{"compound": "tetragonal Ti₂MoN₃", "space_group": "P4/mmm", "method": "MACE-MPA-0 (machine-learned potential)", "remark": "doubtful: the cell and its end members may not have kept one structure", "ΔE_mix vs. Pm3̄m MoN and Pm3̄m TiN [meV atom⁻¹]": -52.83}